HSEsol predicts that trigonal Cd₂SeTe₃Zn₂ (space group P3m1) has a calculated widest band gap in the vicinity of the Fermi level of 1.023 eV and a calculated energy gap between occupied and unoccupied states of 1.023 eV.
HSE06 hybrid DFT predicts that a (100)-oriented orthorhombic FH₂K₃ surface (space group Immm) (9.7 Å thin film) has a calculated VBM–CBM gap of 3.49 eV.
GGA-PBEsol predicts that a (110)-oriented cubic AlCrFeW surface (space group F4̄3m) (6.2 Å thin film) has a WF of 4.90 eV.
BEEF-vdW gives a (100)-oriented monoclinic Ag₅Ga₄Zn₂ surface (space group C2/m) (9.2 Å thin film) (remark: doubtful: it includes the strain energy of another functional's geometry) a specific surface energy of 0.77 J m-2.
PBEsol+DMFT gives a (110)-oriented cubic AlAuCuMn surface (space group F4̄3m) (4.3 Å thin film) a largest long-lived d-shell local moment in the paramagnetic state of 3.878 μ_B and a largest instantaneous d-shell moment m_inst of 3.951 μ_B.
PET-MAD-S 1.6+D3(BJ) (machine-learned potential) gives the (11-20) surface of KZnP (space group P63/mmc) (4.0 Å film) a specific surface energy of 0.67 J m-2.
GGA-PBEsol predicts that rhombohedral Ga₇N₃Sb₄ (space group R3) has an average volume per atom of 19.3 Å³ per atom.
HSE06 hybrid DFT gives a (010) film of Fe2P2O7 (about 12 Å thick) a calculated VBM–CBM gap of 3.18 eV.
r2SCAN+rVV10 gives a neutral Ni-site vacancy (VNi) (site 1 of 3) in tetragonal Ni₃Si (space group I4/mmm) (Ni-rich environment, 32 atoms per supercell) (remark: doubtful: it includes the strain energy of another functional's geometry) a formation energy E_f of 1.49 eV.
HSE06 hybrid DFT gives a (112̄0)-oriented rhombohedral F₆PdRb surface (space group R3̄m) (7.7 Å thin film) (remark: doubtful: it includes the strain energy of another functional's geometry) a specific surface energy of 0.02 J m-2.
GGA-PBEsol gives Ba4SbTe2Br (space group I4/mmm) (remark: doubtful) an electron effective mass of 0.34 m_e.
HSE06 hybrid DFT gives a neutral Hg-site vacancy (VHg) (site 2 of 6) in monoclinic Hg₆SSe₅ (space group Cm) (24-atom simulation cell) a calculated widest band gap in the vicinity of the Fermi level of 0.319 eV and a calculated energy gap between occupied and unoccupied states of 0.000 eV.